First-principles data

When ordered RaHf0.75Ti0.25O3 (space group P4/mmm) (carriers: holes) is calculated with HSE, the hole mass in HSE06, in the lightest direction is 1.02 mₑ, the hole mass in HSE06, in the heaviest direction is 3.46 mₑ, the assured density-of-states mass of the holes in HSE06 is 1.23 mₑ, the complexity factor of the holes in HSE06 is 0.9, the assured complexity factor of the holes in HSE06 is 0.9 and the least vertical distance from the holes' band to the next, near its edge, in HSE06 is 0.03 eV. We ran HSE on ordered Cd0.8Zn0.2S (space group Cmc2_1) (carriers: holes) and found that its hole mass in HSE06, in the lightest direction is 1.03 mₑ, its hole mass in HSE06, in the heaviest direction is 1.45 mₑ, its assured density-of-states mass of the holes in HSE06 is 1.29 mₑ, its complexity factor of the holes in HSE06 is 1.1, its assured complexity factor of the holes in HSE06 is 1.1 and its least vertical distance from the holes' band to the next, near its edge, in HSE06 is 0.02 eV. We ran HSE on Ag2BeSnSe4 (space group I-4) (carriers: holes) and found that its hole mass in HSE06, in the lightest direction is 0.52 mₑ, its hole mass in HSE06, in the heaviest direction is 0.80 mₑ, its density-of-states mass of the holes in HSE06 is 0.81 mₑ, its assured density-of-states mass of the holes in HSE06 is 0.81 mₑ, its complexity factor of the holes in HSE06 is 1.3 and its assured complexity factor of the holes in HSE06 is 1.3. We ran HSE on In3AsSe2S (space group Cm) (carriers: holes) and found that its hole mass in HSE06, in the lightest direction is 0.23 mₑ, its hole mass in HSE06, in the heaviest direction is 9.32 mₑ, its assured density-of-states mass of the holes in HSE06 is 1.32 mₑ, its complexity factor of the holes in HSE06 is 5.2, its assured complexity factor of the holes in HSE06 is 4.1 and its least vertical distance from the holes' band to the next, near its edge, in HSE06 is 0.28 eV.